First-principles data

formula & symmetry & system & functional & remark & result \\
\hline
double perovskite La2NiTiO6 & - & - & DFT (PBEsol) & without LO-TO splitting & highest phonon wavenumber at q = 0 (without LO–TO splitting) 686 cm-1 \\
Pb2STe & C2/m & (001) surface, 7.2 Å film & DFT-LDA & doubtful: the gap is so narrow that the bands may be crossed or inverted & calculated energy band gap 0.1 eV \\
Mn3Ni & #69 & - & HSE12s & - & D(E) averaged from about 0.4 eV below to about 0.4 eV above EF 0.244 states/eV per atom; spin polarisation near the Fermi level -18.28 %; highest spin moment of any atom 3.874 μ_B \\
Y3PtAuAgIn3 & #143 & neutral In-on-Y antisite defect, 27-atom host supercell, chemical potentials taken from the elemental phases & PET-OMAD-S (machine-learned potential) & - & E_f 2.0 eV \\